HSE06 hybrid DFT predicts that monoclinic CrF3·2H2O (space group P21/c) has a calculated least direct gap of 5.51 eV. r²SCAN+rVV10 predicts that Na5OI2Br (space group Immm) has a calculated band gap of 2.78 eV. r2SCAN meta-GGA gives monoclinic Yb2SnNbO6 (space group C2/m) a mean Bader basin volume (Yb) of 14.2 Å³, a mean Bader basin volume (Sn) of 20.6 Å³, a mean Bader basin volume (Nb) of 9.0 Å³ and a mean Bader basin volume (O) of 14.1 Å³. r²SCAN+rVV10 predicts that trigonal TaNb2Te4S2 (space group P3m1) has a magnetic moment of 0.07 μB/atom. r2SCAN meta-GGA predicts that monoclinic La2Cu2Ga3 (space group C2/m) has a permittivity at 633 nm (ε1) of -2.1 and a permittivity at 633 nm (ε2) of 21. r²SCAN+rVV10 shifted to the HSE06 gap gives Na3Pm3HfS8 (space group R-3m) a refractive index at 589 nm (across c) of 2.51 and a refractive index at 589 nm (along c) of 2.29. r2SCAN meta-GGA gives YbH2P2O7 (space group C2/c) a nearest neighbours (H–O) of 1.01 Å, a nearest neighbours (P–O) of 1.48 Å and a nearest neighbours (Yb–O) of 2.28 Å. r2SCAN meta-GGA gives orthorhombic Ag5BS4 (space group Pmmn) a field gradient Vzz (B) of -0.17 ×10²¹ V/m², a field gradient's asymmetry (B) of 0.23, a quadrupole coupling size (B) of 0.165 MHz and a highest NQR line (B) of 0.083 MHz.